Computed values

Pca2_1 Hf₀.₅Zr₀.₅O₂(111) ferroelectric capacitor with Rh(111) electrodes under short-circuit boundary conditions, 6 cation planes thick, ordered alloy, fcc Rh strained to fit the film, abrupt single-domain model, polarization counted from cubic fluorite, with 1/2 O added and 1/2 H added for each outermost cation at its top interface, at the bottom electrode by TASK on r2SCAN+rVV10 geometries (remark: the same calculation in r2SCAN+rVV10 missed its lab check; includes any change in the interface's bonding) -> ferroelectric modulation of the electron barrier height (polarisation away from minus towards the electrode) -0.06 eV
shorted FeCAP made of (001)-oriented Pca21 ZrO₂ and Mo(110) electrodes, 8 cation planes thick, bcc Mo strained to fit the film, abrupt single-domain model, polarization counted from cubic fluorite, with 1 O removed for each outermost cation at its top interface, at the top electrode by TASK on r2SCAN+rVV10 geometries (remark: the same calculation in r2SCAN+rVV10 missed its lab check; includes any change in the interface's bonding) -> ferroelectric modulation of the electron barrier height (polarisation away from minus towards the electrode) 0.93 eV
shorted FeCAP made of (111)-oriented Pca21 HfO₂ and Ru(0001) electrodes, 6 cation planes thick, hcp Ru strained to fit the film, abrupt single-domain model, polarization counted from cubic fluorite, with 1 O added for each outermost cation at its top interface, at the top electrode by LDA on r2SCAN+rVV10 geometries (remark: the same calculation in r2SCAN+rVV10 missed its lab check; includes any change in the interface's bonding) -> ferroelectric modulation of the electron barrier height (polarisation away from minus towards the electrode) -0.06 eV
short-circuited TiN(111)/Hf₀.₅Zr₀.₅O₂(001)/TiN(111) capacitor with a polar Pca2_1 film and Ti-terminated electrodes, 8 cation planes thick, ordered alloy, rock-salt TiN strained to fit the film, abrupt single-domain model, polarization counted from cubic fluorite, with La in place of all the outermost cations and 1/2 O removed for each outermost cation at its top interface, at the bottom electrode by RPBE on r2SCAN+rVV10 geometries (remark: the same calculation in r2SCAN+rVV10 missed its lab check; sensitive to spin; includes any change in the interface's bonding) -> ferroelectric modulation of the electron barrier height (polarisation away from minus towards the electrode) 0.51 eV
short-circuited TaC(111)/Hf₀.₅Zr₀.₅O₂(001)/TaC(111) capacitor with a polar Pca2_1 film and Ta-terminated electrodes, ordered alloy, 8 cation layers thick, TaC (NaCl structure) strained to the film's in-plane lattice, single-domain state, abrupt interfaces, polarization zero at cubic fluorite by spin-polarized r2SCAN+rVV10 on geometries relaxed without spin (remark: the same calculation in r2SCAN+rVV10 missed its lab check; includes any change in the interface's bonding) -> ferroelectric modulation of the electron barrier height (polarisation away from minus towards the electrode) -0.78 eV
shorted FeCAP made of (001)-oriented Pca21 Hf₀.₅Zr₀.₅O₂ and Mo(110) electrodes, 8 cation planes thick, ordered alloy, bcc Mo strained to fit the film, abrupt single-domain model, polarization counted from cubic fluorite, with 1/2 O added and 1/2 H added for each outermost cation at its top interface, at the top electrode by PBEsol on r2SCAN+rVV10 geometries (remark: the same calculation in r2SCAN+rVV10 missed its lab check; includes any change in the interface's bonding) -> ferroelectric modulation of the electron barrier height (polarisation away from minus towards the electrode) 0.18 eV
Pca2_1 Hf₀.₅Zr₀.₅O₂(111) ferroelectric capacitor with Ir(111) electrodes under short-circuit boundary conditions, 6 cation planes thick, ordered alloy, fcc Ir strained to fit the film, abrupt single-domain model, polarization counted from cubic fluorite, with 1/2 O removed for each outermost cation at its top interface, at the bottom electrode by LDA on r2SCAN+rVV10 geometries (remark: the same calculation in r2SCAN+rVV10 missed its lab check; includes any change in the interface's bonding) -> ferroelectric modulation of the electron barrier height (polarisation away from minus towards the electrode) -0.17 eV
shorted capacitor of polar (Pca21) Hf0.5Zr0.5O2 (001) on Ti-ended TiN(111) and under Ta-ended TaN(111), 8 cation planes thick, ordered alloy, rock-salt TiN and rock-salt TaN strained to fit the film, abrupt single-domain model, polarization counted from cubic fluorite, at the bottom electrode by LDA on r2SCAN+rVV10 geometries (remark: the same calculation in r2SCAN+rVV10 missed its lab check; an electrode reconstructed; includes any change in the interface's bonding) -> ferroelectric modulation of the electron barrier height (polarisation away from minus towards the electrode) 0.53 eV
VN(001)/P4mm-PbTiO₃(001)/VN(001) capacitor under short-circuit boundary conditions, 16 cation planes thick, ending in TiO2 below and PbO above, rock-salt VN strained to fit the film, abrupt single-domain model, at the top electrode by PBEsol on r2SCAN+rVV10 geometries (remark: the same calculation in r2SCAN+rVV10 missed its lab check; the electrode is strained by up to 5.3%; sensitive to spin; carriers spilled into the film in r2SCAN+rVV10, so barriers and fields reflect a pinned band edge, not the interface; electrons in the film probably pin an interface's barrier; sensitive to the k-mesh; includes any change in the interface's bonding) -> ferroelectric modulation of the electron barrier height (polarisation away from minus towards the electrode) -0.05 eV
shorted thin-film capacitor of wurtzite-structured ZnO(0001) with Ti-terminated TiN(111) as top and bottom electrodes, thickness 8 cation planes, NaCl-type TiN strained to the film, monodomain by PBEsol on r2SCAN+rVV10 geometries (remark: the same calculation in r2SCAN+rVV10 missed its lab check; an interface reacted; sensitive to the k-mesh; carriers spilled into the film in r2SCAN+rVV10, so barriers and fields reflect a pinned band edge, not the interface; includes any change in the interface's bonding) -> ferroelectric modulation of the electron barrier height (polarisation away from minus towards the electrode) -0.43 eV
a shorted capacitor of polar (Pca21) Hf0.5Zr0.5O2 (001) between Ta-ended TaN(111) electrodes, 8 cation planes thick, ordered alloy, rock-salt TaN strained to fit the film, abrupt single-domain model, polarization counted from cubic fluorite, with 1 O added for each outermost cation at its top interface, at the top electrode by TASK on r2SCAN+rVV10 geometries (remark: the same calculation in r2SCAN+rVV10 missed its lab check; an electrode reconstructed; includes any change in the interface's bonding) -> ferroelectric modulation of the electron barrier height (polarisation away from minus towards the electrode) 0.31 eV
wurtzite AlN(0001) capacitor with short-circuited Pt(111) electrodes, 8 cation planes thick, fcc Pt strained to fit the film, abrupt single-domain model, with 1 N added for each outermost cation at its top interface, at the top electrode by PBEsol with a finer k-mesh on r2SCAN+rVV10 geometries (remark: the same calculation in r2SCAN+rVV10 missed its lab check; an electrode reconstructed; includes any change in the interface's bonding) -> ferroelectric modulation of the electron barrier height (polarisation away from minus towards the electrode) 1.64 eV